DFT results

compound	system	method	remark	E$_{seg}$ (relative to bulk Si$_{0.5}$Ge$_{0.5}$) [eV]	E$_{seg}$ (relative to bulk PtSi) [eV]
fluorine at an interfacial interstitial position in the PtSi(110)/Si$_{0.5}$Ge$_{0.5}$(111) contact	sheet concentration of 0.63×10¹⁴ atoms/cm²	DFT-r2SCAN	another sort of site lies lower; an idealized interface; this method failed its lab check	-1.13	-2.63